{"formula": "Na2YScO4", "sg": "I-4m2", "xc": "r2SCAN", "formation energy from the elements [eV atom⁻¹]": -3.03}
{"formula": "Ir₄RbSb₂", "sg": "Cmmm, No. 65", "xc": "r²SCAN+rVV10", "formation energy from the elements [eV atom⁻¹]": -0.16}
{"formula": "MgLa₂O₂Se₂", "sg": "P4₂/nmc, No. 137", "xc": "PBE", "formation energy from the elements [eV atom⁻¹]": -2.56}
{"formula": "Mn₃SiN₄", "sg": "I4̄m2, No. 119", "xc": "r2SCAN", "formation energy from the elements [eV atom⁻¹]": -0.54}
{"formula": "La2CdAl3", "sg": "Pmm2", "xc": "r2SCAN", "formation energy from the elements [eV atom⁻¹]": -0.48}
{"formula": "CoAgCl₄", "sg": "P2/m, No. 10", "xc": "r²SCAN+U", "formation energy from the elements [eV atom⁻¹]": -0.76}
{"formula": "BaSm2O4", "sg": "Cmcm", "xc": "r2SCAN", "formation energy from the elements [eV atom⁻¹]": -3.44}
{"formula": "FeZnO₂", "sg": "Fdd2, No. 43", "xc": "r²SCAN+U", "formation energy from the elements [eV atom⁻¹]": -1.52}
{"formula": "V₂NaH₇", "sg": "Cmcm, No. 63", "xc": "PBE", "formation energy from the elements [eV atom⁻¹]": -0.12}
{"formula": "AlInSe₂", "sg": "I4/mcm, No. 140", "xc": "r²SCAN+rVV10", "formation energy from the elements [eV atom⁻¹]": -0.78}
{"formula": "Ni₃KP₂", "sg": "P3̄m1, No. 164", "xc": "LDA", "formation energy from the elements [eV atom⁻¹]": -0.54}
{"formula": "PmLaO₃", "sg": "Cm, No. 8", "xc": "r2SCAN", "formation energy from the elements [eV atom⁻¹]": -3.69}
{"formula": "Cr₂SbO₆", "sg": "P3̄1c, No. 163", "xc": "PBE", "formation energy from the elements [eV atom⁻¹]": -1.59}
{"formula": "VMnPb₂O₆", "sg": "Cm, No. 8", "xc": "r²SCAN+U+rVV10", "formation energy from the elements [eV atom⁻¹]": -1.85}
{"formula": "Co₂CsF₇", "sg": "P2/c, No. 13", "xc": "r²SCAN+U", "formation energy from the elements [eV atom⁻¹]": -2.36}
{"formula": "K₂SbAs₃Te₂", "sg": "P2₁/m, No. 11", "xc": "r²SCAN+rVV10", "formation energy from the elements [eV atom⁻¹]": -0.52}